Calculated properties

compound  case  method  remark  initial-state In 1s core-level binding energy shift relative to the In average in the defect-free film [eV]  change in the atom's initial-state In 1s binding energy on introducing the defect [eV]
amorphous In-Zn oxide (In:Zn = 1:1)  In atom (bonded to 5 O; 3.76 Å from the defect) at an O vacancy (charge +2; the missing O was bonded to 4 In; nearest metals In at 2.1 Å, In at 2.3 Å, In at 2.3 Å, In at 2.6 Å and Zn at 3.0 Å)  DFT-r2SCAN  not checked against measurements; a learned potential made the glass; without the cell's charged background, about 0.2 eV higher per unit of positive charge; with the core hole its sign may differ  0.38  -0.13
amorphous InGaZnO4 of low density (4.75 g/cm³)  In atom (with a share of the trapped electrons; neighbours O at 2.01, 2.18 and 2.21 Å; nearest metal In at 2.77 Å; 2.19 Å from the defect) at an O vacancy (charge 0; the missing O was bonded to 2 In and 1 Zn; nearest metals In at 2.1 Å, In at 2.2 Å, Zn at 2.5 Å, Zn at 2.8 Å and Zn at 3.6 Å)  DFT-r2SCAN  not checked against measurements; a learned potential made the glass; with the core hole its sign may differ  0.52  0.43
a-InGaZnO (In:Ga:Zn = 2:1:1)  In atom (bonded to 5 O; to 6 O without the defect; 3.67 Å from the defect) at interstitial H (charge -1; as H on metal; nearest metals Zn at 1.6 Å, In at 1.8 Å, In at 3.2 Å, In at 3.4 Å and Ga at 3.5 Å)  DFT-r2SCAN  not checked against measurements; a learned potential made the glass; usually not the lowest form at this charge; includes a lasting rearrangement of the glass; without the cell's charged background, about 0.2 eV higher per unit of positive charge; with the core hole its sign may differ  0.04  0.08
a-InGaZnO (In:Ga:Zn = 2:1:2)  In atom (neighbours O at 2.08, 2.12, 2.14, 2.21 and 2.28 Å; nearest metal Zn at 3.05 Å; 3.85 Å from the defect) at interstitial H (charge +1; as a hydroxyl; nearest metals Ga at 2.3 Å, Zn at 2.4 Å, Ga at 2.5 Å, Ga at 2.9 Å and In at 3.3 Å)  DFT-r2SCAN  not checked against measurements; a learned potential made the glass; includes a lasting rearrangement of the glass; without the cell's charged background, about 0.2 eV higher per unit of positive charge; with the core hole its sign may differ  0.26  -0.07